{"formula": "AlN (P63mc) with S on 1.39% of the N sites (6.7×10²⁰ cm⁻³)", "case": "periodic array of neutral dopants, at the undoped r2SCAN lattice, site symmetry m, no spin-orbit coupling", "xc": "r2SCAN", "remark": "not checked against measurements", "S share of the CB edge [%]": 0.6, "exchange splitting of the conduction band minimum (minority minus majority spin) [eV]": -0.125}